{"formula": "trigonal BaTiV2O8", "sg": "No. 164", "case": "Vac_Ti^0 defect, Ti-rich growth conditions", "xc": "r2SCAN meta-GGA", "E_f (unrelaxed) [eV]": 18.31, "ΔM_net [Bohr magnetons]": 2}
{"formula": "LaHPo", "sg": "P-6m2", "case": "Po vacancy", "xc": "r2SCAN with HSE06 band edges", "remark": "further charges may be stable", "ZPL position for electron capture by a center of charge +2 [eV]": 1.21, "lattice relaxation energy for electron capture by the +2 charge state [eV]": 0.22, "mean energy of the phonons coupled to electron capture by a center of charge +2 [meV]": 41, "lower-bound Huang-Rhys factor for capture of an electron by the defect with charge +2": 5.3, "classical nonradiative multiphonon (NMP) barrier for electron capture in charge state +2 [eV]": 1.14, "emission peak energy for radiative electron capture in charge state +2 [eV]": 0.99}
{"formula": "monoclinic Y4N2Te2Se", "sg": "No. 12", "case": "(20-1) surface plane, terminated by half a layer of Se, with YTe beneath", "xc": "r2SCAN meta-GGA", "theoretical electronic band gap of the surface [eV]": 0.73}
{"formula": "hexagonal Mg4RhIrGe2", "sg": "No. 187", "case": "(0001) surface plane, Mg-terminated, with RhGe beneath", "xc": "r2SCAN meta-GGA", "vacuum work function [eV]": 2.7}
{"formula": "monoclinic Ag3FeV2O8", "sg": "No. 15", "case": "(100) surface plane, terminated by AgO (out of AgVO2), with VO (out of AgVO2) and O beneath, from the bulk band edges", "xc": "r2SCAN+U", "ionization energy [eV]": 6.4}
{"formula": "CuGa2AsSe2", "sg": "I-4m2", "case": "V on Cu's site", "xc": "r2SCAN with HSE06 band edges", "remark": "further charges may be stable", "ZPL position for electron capture by a center of charge +2 [eV]": 0.70, "lattice relaxation energy for electron capture by the +2 charge state [eV]": 0.24, "mean energy of the phonons coupled to electron capture by a center of charge +2 [meV]": 19, "lower-bound Huang-Rhys factor for capture of an electron by the defect with charge +2": 12.7, "classical nonradiative multiphonon (NMP) barrier for electron capture in charge state +2 [eV]": 0.21, "emission peak energy for radiative electron capture in charge state +2 [eV]": 0.45}
{"formula": "monoclinic Ba2Mg3F10", "sg": "No. 12", "case": "V_Ba^0 defect, Ba-rich chemical potentials, position 4i, (x, y, z) = (0.11, 0, 0.72)", "xc": "r2SCAN meta-GGA", "E_f (unrelaxed) [eV]": 15.74}
{"formula": "orthorhombic CaAuAl", "sg": "No. 62", "case": "(100) surface plane, Ca-terminated, with Al beneath", "xc": "r2SCAN meta-GGA", "displacement of surface calcium atoms away from the middle of the slab [angstrom]": -0.18}
{"formula": "orthorhombic BiInS3", "sg": "No. 62", "case": "indium-site vanadium", "xc": "r2SCAN+rVV10 with HSE06 band edges", "number of unpaired electrons (q = +2)": 0.00, "number of unpaired electrons (q = +1)": 1, "number of unpaired electrons (q = 0)": 2, "number of unpaired electrons (q = -1)": 3}
{"formula": "tetragonal AgHg2AlS4", "sg": "No. 121", "case": "Mg_Al defect", "xc": "r2SCAN with HSE06 band edges", "(+/−) transition level above the valence band [eV]": 0.28, "(+/−) transition level below the conduction band [eV]": 1.29}
{"formula": "monoclinic sodium monosilicide", "sg": "No. 15", "case": "P_Si defect, crystallographic site 8f, atomic coordinates (0.06, 0.2, 0.69)", "xc": "r2SCAN with HSE06 band edges", "number of unpaired electrons (q = +1)": 0.00, "number of unpaired electrons (q = 0)": 1, "number of unpaired electrons (q = -1)": 0.00}
{"formula": "triclinic K3AlAs2", "sg": "No. 2", "case": "Mg_Al defect, Wyckoff 2i, at 0.43 0.28 0.08 in direct coordinates", "xc": "r2SCAN+rVV10 with HSE06 band edges", "remark": "further charges may be stable", "number of unpaired electrons (q = 0)": 1, "number of unpaired electrons (q = -1)": 0.00}
{"formula": "β-aluminium trifluoride", "case": "S_F defect, site multiplicity 16, Wyckoff letter h, frac. coords 0.18 0.11 0.53", "xc": "HSE06 hybrid DFT", "remark": "further charges may be stable", "(0/−) acceptor level above the valence band [eV]": 6.40, "(0/−) acceptor level below the conduction band [eV]": 3.85}
{"formula": "beta-gallium sesquioxide", "sg": "No. 12", "case": "N_O–F_O", "xc": "r2SCAN meta-GGA", "(2+/+) double donor level above the valence band [eV]": 0.14, "(+/0) donor level above the valence band [eV]": 1.06}
{"formula": "zinc monoxide", "case": "Si_Zn–Cu_Zn", "xc": "r2SCAN meta-GGA", "(2+/+) double donor level above the valence band [eV]": 0.78}
{"formula": "Ag2GeTe2Se", "sg": "Cmc21", "case": "(110) surface, ending in GeTeSe over Ag", "xc": "r2SCAN+rVV10", "isotropic surface stress f (tensile positive) [N/m]": 0.2}
{"formula": "rock-salt chromium(III) nitride", "xc": "r2SCAN meta-GGA", "formation enthalpy [eV/atom]": -0.9, "observed": "formation enthalpy -29.8 kcal/mol (298 K)"}
{"formula": "C11H10O3", "sg": "P21", "case": "N on O's site, site 2a at 0.21 1.0 0.91", "xc": "r2SCAN+rVV10 with HSE06 band edges", "0–0 transition energy for hole capture starting from charge state -1 [eV]": 1.65, "reorganisation energy λ for hole capture by a centre of charge -1 [eV]": 0.52, "⟨ħω⟩ (h⁺ capture, initial q = -1) [meV]": 85, "classical hole capture barrier from the configuration coordinate diagram (initial charge -1) [eV]": 0.61, "peak emission energy E_em for hole capture at charge -1 (if radiative) [eV]": 1.12, "emission bandwidth at 300 K for hole capture by a center of charge -1 [eV]": 0.51}
{"formula": "SrIr2P2", "sg": "P3221", "case": "(0001) surface, ending in P over SrIr, from the bulk band edges", "xc": "r2SCAN meta-GGA", "ionization energy [eV]": 3.7}
{"formula": "monoclinic RuBrCl5", "sg": "No. 15", "xc": "r2SCAN+rVV10", "first-neighbor distance r(Ru–Cl) [angstrom]": 2.26, "first-neighbor distance r(Br–Cl) [angstrom]": 2.39}
{"formula": "monoclinic stannic selenite", "sg": "No. 14", "case": "V_Se^0 defect, Se-rich growth conditions", "xc": "r2SCAN meta-GGA", "ΔM_net [Bohr magnetons]": 0.0}
{"formula": "elemental silicon", "case": "lanthanum hopping between interstitial positions, +3 charge state", "xc": "r2SCAN meta-GGA", "remark": "At the highest saddle the closed shell isn't the lowest electronic state; If the spin changes on the way, to 2 unpaired electrons, the barrier in r2SCAN could be as low as 0.94 eV; If the spin changes on the way, to 2 unpaired electrons, the barrier in HSE06 could be as low as 1.17 eV", "barrier to long-range migration in three dimensions [eV]": 1.08}
{"formula": "marcasite-type iron diphosphide", "sg": "No. 58", "case": "V_P defect, growth conditions most conducive to defect formation", "xc": "r2SCAN with HSE06 band edges", "E_form at the VBM (q = +3) [eV]": 1.26, "E_form at the VBM (q = +2) [eV]": 1.56, "E_form at the VBM (q = +1) [eV]": 2.21, "E_form at the VBM (q = 0) [eV]": 3.09, "E_form at the VBM (q = -1) [eV]": 4.11}
{"formula": "monoclinic CsTi2Cl7", "sg": "No. 11", "case": "(001) surface plane, terminated by Cs (out of CsCl3), with 3 Cl (out of CsCl3) and Ti2Cl beneath, from the bulk band edges", "xc": "r2SCAN+U+rVV10", "conduction band minimum below the vacuum level [eV]": 2.2}
{"formula": "GaVO4", "sg": "C2/m", "case": "Co on Ga's site, in the growth that favours it most", "xc": "r2SCAN with HSE06 band edges", "remark": "further charges may be stable", "defect formation energy E^f for a mid-gap Fermi level [eV]": 0.29}
{"formula": "DyFeO3", "sg": "Pnma", "case": "(001) surface, ending in 2 O over O, from the bulk band edges", "xc": "HSE06 hybrid DFT", "remark": "4f levels left out", "conduction band minimum below the vacuum level [eV]": 2.9}
{"formula": "monoclinic MgTa2Ir3Sb3", "sg": "No. 9", "case": "V_Mg defect, growth conditions most conducive to defect formation", "xc": "r2SCAN with HSE06 band edges", "defect formation energy E^f for a mid-gap Fermi level [eV]": 0.65}
{"formula": "aluminium nitride", "case": "Sc_Al–Sc_Al", "xc": "PBE0", "binding energy of the complex for (Sc_Al–Sc_Al)^0 from Sc_Al^0 + Sc_Al^0 (positive if bound) [eV]": -0.01}
{"formula": "Rb2HfSb2O6", "sg": "C2/m", "xc": "r2SCAN+rVV10", "first-neighbor distance r(Sb–O) [angstrom]": 1.94, "first-neighbor distance r(Hf–O) [angstrom]": 2.08, "first-neighbor distance r(Rb–O) [angstrom]": 2.95}
{"formula": "monoclinic C10H12Co2N2O10", "sg": "No. 14", "case": "(010) surface plane, terminated by half a layer of H, with half a layer of CN, half a layer of CH, half a layer of CH, H, half a layer of CN, H, C, O, O, half a layer of H and C beneath", "xc": "r2SCAN+rVV10", "local moment on the cobalt atoms nearest the surface [Bohr magnetons]": 2.55}
{"formula": "trigonal SrAlSiH", "sg": "No. 156", "case": "(10-10) surface plane, AlH-terminated, with Si beneath, from the bulk band edges", "xc": "HSE06 hybrid DFT", "conduction band minimum below the vacuum level [eV]": 4.6}
{"formula": "Sc0.75Cr0.25N", "sg": "No. 225", "case": "random mixed crystal", "xc": "r2SCAN meta-GGA", "formation enthalpy [eV/atom]": -1.8}